At the DFT (r2SCAN) level, an atomically thin sheet of ZrSnSe4 (zirconium tin selenide) (biaxially strained in plane by +0.75%) shows an ionization energy of 6.2 eV. According to DFT-PBE, a sheet of WMoS4 (-1% biaxial strain in its plane) has an ionization energy of 5.8 eV. According to DFT (r2SCAN), an atomically thin sheet of aluminum chloride (AlCl3) (biaxially strained in plane by +2%) has an ionization energy of 8.4 eV. According to hybrid DFT (HSE06), an atomically thin sheet of BiSbSe2Te (uniaxially strained by +1% along a shortest lattice vector) (remark: doubtful) has an ionization energy of 6.0 eV. According to DFT (r2SCAN), an atomically thin sheet of In2SeS (remark: doubtful) has an ionization energy of 6.3 eV. According to DFT (LDA), an atomically thin sheet of Bi3SbSe6 (uniaxial ΔL/L_0 = +2% along the in-plane direction orthogonal to a shortest lattice vector) has an ionization energy of 5.9 eV. According to MS2, a sheet of InGaSSe (remark: doubtful) has an ionization energy of 6.0 eV. According to DFT-PBEsol, an atomically thin sheet of AgBiCl4 (silver bismuth chloride) has an ionization energy of 6.2 eV. At the DFT-PBE level, a sheet of WTe2 (+1% biaxial strain in its plane) shows an ionization energy of 4.7 eV. According to DFT (r2SCAN), an atomically thin sheet of Hf2TeSeS2 (biaxially strained in plane by +1.5%) has an ionization energy of 6.0 eV. According to DFT (r2SCAN), an atomically thin sheet of AgP2BiSe6 (remark: doubtful) has an ionization energy of 6.0 eV. At the DFT (r2SCAN) level, an atomically thin sheet of Cu2ReBr6 (copper rhenium bromide) shows an ionization energy of 5.9 eV. According to DFT (LDA), an atomically thin sheet of gallium selenide (GaSe) has an ionization energy of 6.0 eV. According to DFT (r2SCAN), an atomically thin sheet of gallium telluride (GaTe) has an ionization energy of 5.5 eV. According to DFT-PBE, an atomically thin sheet of molybdenum trioxide (MoO3) (biaxially strained in plane by +1.2%) has an ionization energy of 8.6 eV. At the DFT (LDA) level, a sheet of W2Te3S (remark: doubtful) shows an ionization energy of 4.7 eV. At the DFT-PBE level, an atomically thin sheet of MoWSe4 (molybdenum tungsten selenide) shows an ionization energy of 5.1 eV. According to hybrid DFT (HSE06), an atomically thin sheet of HfSnS4 (hafnium tin sulfide) has an ionization energy of 7.3 eV. At the DFT-PBEsol level, an atomically thin sheet of Hf2ZrS2Se4 (biaxially strained in plane by +1%) shows an ionization energy of 5.8 eV. At the DFT-PBE level, an atomically thin sheet of manganese(II) bromide (MnBr2) (biaxially strained in plane by +1.5%) shows an ionization energy of 6.1 eV. According to HSEsol, a sheet of PtS2 has an ionization energy of 7.1 eV. According to revPBE+D3(BJ), a sheet of Bi2PCl2I has an ionization energy of 5.0 eV. According to DFT-PBEsol, an atomically thin sheet of Sb2STe2 (remark: doubtful) has an ionization energy of 5.7 eV. According to LAK, a sheet of TiSnF8 (-2% biaxial strain in its plane) has an ionization energy of 11.3 eV.